Simulation summary

SCAN run on MnGa2Al6 (space group P-62m), P-62m order with 67% unlike pairs (remark: not the ground state; doubtful: it includes the strain energy of another functional's geometry) finished: E_rel (reference: P6̄2m ordering, 0% unlike pairs) = 92.11 meV atom⁻¹
DSH run on Cl (space group Cmce), +1.5% uniaxial strain along [100] (remark: doubtful: the cell may not be fully relaxed) finished: computed minimum vertical band gap = 6.581 eV
PBEsol run on SrTi₂HfO₆ (space group P4/mmm), pressurized to 6 GPa finished: volume = 11.0 Å^3/atom
LMBJ run on SbGaCl₆ (space group R3̄) finished: directional harmonic mean hole mass ⟨1/m_h*⟩⁻¹ = 1.998 m₀
optB86b-vdW run on Fe₆In₂SnPb₃ (space group Imm2), pressurized to 3 GPa (remark: not the ground state) finished: net magnetization = 0.99 μB per atom
r2SCAN+D3(BJ) run on BiTe (space group Fm3̄m) finished: density of states within about 0.2 eV of the Fermi energy = 0.753 states/eV per atom, average electron speed at the Fermi level = 12.43 10⁵ m/s
HSE06 run on ScCo₂Ga₂ (space group I4/mmm) finished: computed energy band gap = 0.00 eV
r2SCAN+SOC run on Ti₂GaN (space group P6₃/mmc), +1.6% strain applied along the [11̄00] axis finished: density of states within about 0.2 eV of the Fermi energy = 0.412 states/eV per atom
MACE-MPA-0 (machine-learned potential) run on Ba₂GeO₂S₂ (space group P2₁/m) finished: ΔH_f = -2.01 eV atom⁻¹
PBEsol run on YSi2 (space group P6/mmm), +3.38% shear strain between [1-100] and [11-20] (remark: doubtful: the k-mesh, or the interpolation on it, may be too coarse) finished: strain energy per atom = -1.608 meV atom⁻¹, shear component of the stress tensor = -0.339 GPa
PET-OMAD-S (machine-learned potential) run on MgZn2SeTe2 (space group P3m1) finished: lowest zone-center optical phonon frequency (negative if imaginary) = 35.80 cm^-1
GW (G0W0@PBE) run on CuAu-ordered Ga2PAs (space group P-4m2), -2% biaxial strain in the (001) plane finished: computed minimum vertical band gap = 1.783 eV; vs measured: GaP0.5As0.5 (alloy, F-43m): smallest direct gap = 2.04 eV (polycrystal, 1e+17 carriers per cm³, 300 K, electroreflectance)